Simulation summary

Compound	System	Method	Remark	Relative energy (vs. this slab's lowest-energy structure found) [meV per cation]	Absolute difference in E<sub>vac</sub> between the top and bottom surfaces [eV]
a free-standing (001) film of 4 cation layers cut from θ (C2/m) Al2O3	indexed on a 11.8 × 2.9 × 5.6 Å cell, bare	r2SCAN+rVV10	not checked against measurements; it may have no barrier to the lower form; only metastable	187	2.38